compound, symmetry, case, theory, remark, result
ZrPtGe (zirconium platinum germanide), Pnma, "(010) surface, 4.0 Å film", HSE06 hybrid DFT, doubtful: it includes the strain energy of another functional's geometry, surface energy γ 1.87 J/m2
ordered Sn0.125Si0.875, P2_1/m, -, mBEEF, -, electronic density of states near the Fermi level (within about 0.4 eV) 0.123 states/eV per atom
Al3InAsSb3, Cm, -, MACE-MPA-0 (machine-learned potential), -, longitudinal wave speed c_L in a polycrystal 4.298 km s⁻¹; polycrystalline shear wave velocity 2.303 km s⁻¹; Debye temperature from elastic constants 247.8 K
CN4Si2, Pc, "Te replacing N (Te_N) (3-fold site), 1 in 16", WC, -, computed HOMO-LUMO gap 0.836 eV
NiIn2 intermetallic, Fddd, -, PET-OMat-S (machine-learned potential), -, E_form -0.13 eV per atom
V3Ru2Fe2 intermetallic, R-3m, "(0001) surface, 11.8 Å film", DFT (PBEsol), doubtful, WF 4.45 eV
WRu3Si2, P4/mmm, -, HSE06 hybrid DFT, doubtful: it includes the strain energy of another functional's geometry, E_form -0.60 eV per atom
ZrCrAlC (zirconium chromium aluminum carbide), P-6m2, "(11-20) surface, 7.7 Å film", r2SCAN meta-GGA, -, magnetization M 0.45 Bohr magnetons per atom
V5RuGe2 (vanadium ruthenium germanide), P-4m2, -, r2SCAN+rVV10, -, electronic density of states near the Fermi level (within about 0.4 eV) 0.557 states/eV per atom
NiAu2Zn3 intermetallic, P4/mmm, -, PET-OMat-S (machine-learned potential), -, Hill-averaged shear modulus G_H 24.85 GPa; E_VRH 69.73 GPa; C11 132.8 GPa; C12 114.0 GPa; C13 113.8 GPa; C33 129.3 GPa
BiP (bismuth phosphide), P2/m, "neutral P-site vacancy (V_P), 32-atom cell", r2SCAN meta-GGA, -, greatest distance moved by any host atom 0.684 Å
spinel Ga2O4Zn, Fd-3m, "Rh replacing Zn (Rh_Zn), 1 in 4", r2SCAN meta-GGA, -, total magnetization of the cell 3 Bohr magnetons; largest local spin magnetic moment μ_spin 2.011 Bohr magnetons